Computed values

When a C atom (bonded to 3 H and Al; one of 2 alike) of intact adsorbed AlMe2(OiPr) on (0001) face of beta-Si$_{3}$N$_{4}$ with surface densities of 6.0 nm⁻² F and 6.0 nm⁻² NH (areal coverage of 0.67 per square nanometer) is calculated with r2SCAN on r2SCAN+rVV10 geometries (remark: at best metastable, as a reacted form is lower), the Bader effective charge of carbon in the ground state is -0.72 e, the C Bader charge (core-hole state, incl. hole charge) is -1.37 e and the gain in QTAIM electron population of the adsorbate due to the core hole (exaggerates the charge transfer) is 0.05.
When B on Al's site next to Ca on Al's site in wurtzite AlN in P63mc (charge +1, spin 1, about C1 symmetry, nucleus: Al with 4 N at 1.84 to 1.92 Å, 1.88 Å from the atom with the most spin) is calculated with r2SCAN on HSE06 geometries (remark: the isotropic part lacks core polarization), the ²⁷Al isotropic hyperfine coupling constant is -26.0 MHz and the ²⁷Al dipolar hyperfine coupling b (A$_{∥}$ = a$_{iso}$ + 2b) is 0.82 MHz.
When one impact of a neutral 25 eV Ar atom on GaN(0001) at an Cl coverage of 3/4 relative to the outermost Ga atoms (impinging along the normal, aimed 0.1 Å from the highest Ga, with the line 1.78 Å from an Cl atom 1.8 Å over the top and 1.85 Å from an Cl atom 1.8 Å over the top, surface at 0 K) is calculated with r2SCAN+rVV10 on r2SCAN geometries (remark: not checked against measurements; one trajectory, not a mean), the net energy change of the relaxed slab plus any departed species at rest, relative to the pristine slab and the free projectile is 3.79 eV.
When the Mn_Ru-H_i pair in Ru in No. 194 (96-site supercell, pair separation 4.48 Å, 1 common host neighbor, H coordinated by 6 Ru) is calculated with DFT-r2SCAN, the relaxation volume change ΔV$_{rel}$ on pairing is -0.2 Å3, the maximum host-atom displacement is 0.05 Å, the partial charge on manganese from Bader analysis is 0.68 e, the closest Mn-Ru contact is 2.61 Å, the off-centre shift of manganese relative to its lattice site is 0.01 Å and the partial charge on hydrogen from Bader analysis is -0.20 e.
We ran DFT-PBEsol on a 6-atom manganese nucleus on the surface of monolayer MoSe$_{2}$ (without surface reaction) (remark: the same calculation in r2SCAN+rVV10 missed its lab check; its magnetic state differs between methods; the flat form isn't level) and found that its relative energy of the upright or heaped isomer with respect to the flat-lying isomer is -1.14 eV.
We ran RPBE//rev-vdW-DF2 on the reaction IrCl(CO)* → IrCl* + CO* on Si-terminated IrSi(011) (axes b < a < c) precovered with 2.5 Cl per nm² (1.57 nm² cell) (remark: an adsorbed state may be short-lived) and found that its energy barrier for the surface reaction from the adsorbed initial state is 0.85 eV.
When a W–vacancy defect pair (WHf–VZr) in ordered Hf$_{0.5}$Zr$_{0.5}$O$_{2}$ in No. 7 (polar orthorhombic phase, Hf and Zr in alternate (001) planes, charge 0, atom: O with 1 O at 1.49 Å and 1 Hf at 2.11 Å, 1.7 Å from the defect) is calculated with HSE06 ΔSCF on r2SCAN geometries (remark: such values missed their lab check), the O 1s XPS chemical shift vs. the equivalent site in the defect-free crystal is 1.53 eV and the O 1s core-level shift with respect to the site-averaged pristine bulk value is 1.29 eV.
When the surface reaction Ir(CH$_{2}$CHCH$_{2}$)(CO)$_{3}$(ads) → Ir(CO)$_{3}$(ads) + CH$_{2}$CHCH$_{2}$(ads) on CO-covered Ir(111) (5.6 CO per nm²) (in-plane cell area 1.61 nm²) is calculated with rev-vdW-DF2 (remark: the barrier may be far too high, as the path may not begin at the reactant's lowest pose), the Ir-C bond length in the transition state (breaking bond) is 2.59 Å, the modulus of the imaginary harmonic frequency of the transition structure on a rigid slab is 181 cm⁻¹, the q$_{ads}$(TS), net Bader charge is -0.31 e and the ZPVE correction to the forward barrier height is -0.05 eV.
When the band of the antisymmetric N-C stretch of CH3 bonded to N (3 modes per cell) at the reacting site after the step S-H* + Hf(NMe2)4 → S-Hf(NMe2)3* + HNMe2 on Ge(100)-(2×1), with one SH and one H on each dimer, and every SH on the same side of the row (1.3 nm² cell) is calculated with r2SCAN+rVV10 (remark: the product may have lower forms), the ⟨d⟩ of the stretching bonds is 1.448 Å and the longitudinal Cartesian force constant between the bonded atoms is 20.6 eV/Å².
When the recoil ejection of Hf from the surface of bare monoclinic HfO2(-111) (kick 25° from the outward normal at a random open azimuth to the Hf atom, which has 6 Hf-O bonds to the surface and lies 0.91 Å below the highest atom, 1.31 nm² cell at 0 K) is calculated with DFT-r2SCAN (remark: on a coarse k-mesh that may miss the band edges), the calculated pre-kick E$_{gap}$ of the slab is 4.60 eV.
When a Zn atom (with a share of the trapped electrons; neighbours O at 2.04, 2.05 and 2.11 Å; nearest metal Zn at 2.58 Å; 1.67 Å from the defect) at an O vacancy (charge 0; the missing O was bonded to 3 Zn; nearest metals Zn at 1.6 Å, Zn at 1.7 Å, Zn at 2.1 Å, Zn at 3.0 Å and Zn at 3.0 Å) in amorphous oxide with a metal composition of In:Ga:Zn = 1:1:4 is calculated with LAK ΔSCF on r2SCAN geometries (remark: not checked against measurements; a learned potential made the glass), the Zn 2p core-level binding energy shift relative to the Zn average in the defect-free film is -0.23 eV.
We ran CCSD(T)//ωB97X-D3(BJ) on the gas-phase ion-pair formation e⁻ + MgCl(OtBu) → MgCl⁻ + OtBu⁺ (rearranged) + e⁻ (remark: not checked against measurements) and found that its thermodynamic threshold energy at 0 K is 8.63 eV.
When gaseous Sc(SiH3)3 (name: tris(silyl)scandium) is calculated with binary-encounter-Bethe (BEB) theory on G0W0 levels//ωB97X-D3(BJ) (remark: not checked against measurements), the electron-impact TICS at 10 eV is 0.495 Å², the electron-impact TICS at 12 eV is 1.69 Å², the electron-impact TICS at 15 eV is 5.25 Å², the electron-impact TICS at 20 eV is 10.4 Å², the electron-impact TICS at 30 eV is 16.3 Å² and the electron-impact TICS at 50 eV is 19.4 Å².
We ran DD-RSH-CAM on a cerium dopant on a lead site in macedonite (lead(II) titanate) (remark: less sure for a partly filled d or f shell; not checked against measurements) and found that its (2+/+) charge transition level above the VBM is 1.17 eV and its (2+/+) charge transition level below the CBM is 2.69 eV.
We ran transition-state theory on r2SCAN-D4//PBE0-D3(BJ) on the gas-phase reaction Mo(OMe)4 → MoH(OMe)3 + HCHO (remark: not checked against measurements; the saddle lies below the separated products; a ground state's spin is unsure; the products need a change of spin) and found that its log10 of the high-pressure-limit rate constant in s⁻¹ at 200 °C is 3.0.
We ran HSE06 on r2SCAN geometries on cubic BN (F-43m) with a 1.56% Si fraction on the N sublattice (1.3×10²¹ cm⁻³) (periodically repeated neutral impurity with 3m point symmetry, at the pure host's r2SCAN lattice constants, SOC not included) (remark: not checked against measurements; another form is close in energy, and other methods may prefer it) and found that its band velocity relative to the undoped band's, corrected for the dopant array's band folding, valence band, at the level one hole per dopant would reach is 0.83, its Bloch character retained by the unfolded valence band at the energy to which one hole per dopant would empty it is 82 %, its Si site projection of the valence band at the Fermi level of one hole per dopant is 0.9 % and its share of the band on the replaced atom before doping, valence band, at the level that one hole per dopant would reach is 1.3 %.